First-principles data

PBE gives B1 F4 Na1 (space group Cc) an enthalpy of formation of -2.92 eV atom⁻¹. When B1 F4 Na1 (Cmcm) is measured, the formation enthalpy is -1844.7 kJ/mol (298 K).
r2SCAN+U predicts that As1 Cr2 O7 (space group P-1) has an enthalpy of formation of -1.71 eV atom⁻¹.
PBE predicts that Cl3 Fe1 (space group R-3) has an enthalpy of formation of -0.77 eV atom⁻¹. When it is measured, the formation enthalpy is -399.49 kJ/mol, or -1.0351 eV/atom (298.15 K).
r2SCAN gives Ga1 Na2 O4 Tl3 (space group P1) an enthalpy of formation of -1.27 eV atom⁻¹.
r2SCAN+rVV10 gives Cs1 Pb1 Sb1 (space group P6_3mc) an enthalpy of formation of -0.44 eV atom⁻¹.
r2SCAN+rVV10 gives Br3 Ge1 Tl1 (space group R3m) an enthalpy of formation of -0.70 eV atom⁻¹.
HSE06 gives Ba1 O6 Pb1 Ra1 Te1 (space group I-4) an enthalpy of formation of -1.88 eV atom⁻¹.
r2SCAN+D4 gives H3 N1 P4 S3 (space group P2_1/m) an enthalpy of formation of -0.22 eV atom⁻¹.
r2SCAN gives Be1 Ca1 Cl1 P1 (space group P-3m1) an enthalpy of formation of -1.53 eV atom⁻¹.
r2SCAN+rVV10 gives As1 K2 N3 O2 (space group Ama2) an enthalpy of formation of -0.87 eV atom⁻¹.
rev-vdW-DF2 predicts that AgBiTe2 (space group R-3m) has an enthalpy of formation of -0.14 eV atom⁻¹.
r2SCAN gives Rh1 S3 Sc1 (space group P-1) an enthalpy of formation of -1.35 eV atom⁻¹.
r2SCAN predicts that H7 La1 Mg2 (space group P4_12_12) has an enthalpy of formation of -0.42 eV atom⁻¹.
r2SCAN gives Hf1 Lu1 O6 Ta1 (space group C2/c) an enthalpy of formation of -3.58 eV atom⁻¹.
r2SCAN gives C4 Ca1 K2 (space group P4_2/nnm) an enthalpy of formation of 0.12 eV atom⁻¹.
r2SCAN predicts that orthorhombic CsPbCl3 (space group Pnma) has an enthalpy of formation of -1.78 eV atom⁻¹.
r2SCAN predicts that La1 Nd2 O12 Ta3 (space group Cmc2_1) has an enthalpy of formation of -3.48 eV atom⁻¹.
r2SCAN gives PbHgF6 (space group Amm2) an enthalpy of formation of -1.82 eV atom⁻¹.
r2SCAN gives Cs1 Ir1 O8 P2 (space group C2/m) an enthalpy of formation of -1.90 eV atom⁻¹.
PBE gives Rh1 Sc8 (space group P-62m) an enthalpy of formation of -0.21 eV atom⁻¹.
PBE predicts that Au2 Lu2 Sn1 (space group P4_2/mnm) has an enthalpy of formation of -0.80 eV atom⁻¹.
r2SCAN predicts that MnCr2SeS3 (space group Cm) has an enthalpy of formation of -1.01 eV atom⁻¹.
r2SCAN predicts that C1 Cd2 O6 Se1 (space group P2_1/m) has an enthalpy of formation of -1.27 eV atom⁻¹.
PBE gives Co2 Ge2 Pr1 (space group I4/mmm) an enthalpy of formation of -0.57 eV atom⁻¹.